RhTa5 (space group P4/mmm), +2% (001) biaxial strain, out-of-plane dimension fixed by DFT-PBEsol => computed E_gap 0.00 eV